DFT-r2SCAN predicts that the (210) surface of Sc3Si (space group P42/n) has a surface energy of 1.43 J/m2.